With r²SCAN, we obtain for cubic Pd₂CuSb (Fm3̄m, no. 225) an E_f of -0.3 eV atom⁻¹.
With r²SCAN, we obtain for tetragonal ScHfSb (P4/nmm, no. 129) an E_f of -0.8 eV atom⁻¹.
With r²SCAN, we obtain for ScMoGe (I4/mmm) an E_f of -0.6 eV atom⁻¹.
Calculations on tetragonal VNiB₃ (I4₁/amd, no. 141) with r²SCAN yield an E_f of -0.6 eV atom⁻¹.
Calculations on Cu2CdSnTe4 (I-42m) with r2SCAN+rVV10 yield an E_f of -0.2 eV atom⁻¹.
With r2SCAN+rVV10, we obtain for Ba2Mg2CuP3 (P63/mmc) an E_f of -1.0 eV atom⁻¹.
With r²SCAN, we obtain for rhombohedral Hf₃₅TlSn₃GeC₂₈Sb₁₀ (R3, no. 146) an E_f of -0.9 eV atom⁻¹.
With r²SCAN, we obtain for cubic RbKW₂O₆ (Fm3̄m, no. 225) an E_f of -2.3 eV atom⁻¹.
Calculations on W2CoB2 (Immm) with r²SCAN yield an E_f of -0.4 eV atom⁻¹.
Calculations on LiLa3Mg2Ag3As6 (Cm) with r²SCAN yield an E_f of -1.0 eV atom⁻¹.
Calculations on NiCrO3(SeO4) (P21) with r2SCAN+U yield an E_f of -1.2 eV atom⁻¹.
With HSEsol, we obtain for monoclinic BeIn₁₅As₁₅Te (Cm, no. 8) an E_f of -0.3 eV atom⁻¹.